Calculated properties

Within HSE06-D3(BJ)//r2SCAN+rVV10, the reaction SiH2Cl2(g) → SiHCl2* + H* (dissociative adsorption) at the two atoms of one dimer (bare Si and bare Si) on clean Si(001)-2×1 with −1.5% in-plane biaxial strain (2.29 nm² cell) (remark: not checked against measurements) is found to have an adsorption energy before reaction (negative if bound) of -0.64 eV and a reaction energy (from the separated reactants to the product) of -2.49 eV.